Simulation summary

[r2SCAN] Mo (Im3̄m), free-standing 1.18 nm thick (111) film, 13 atomic layers thick, top surface covered by an ordered fluorine overlayer at 5.8 atoms nm⁻² (remark: not checked against measurements): [E(slab + n F) − E(slab) − (n/2) E(F₂)]/n without ZPE = -4.45 eV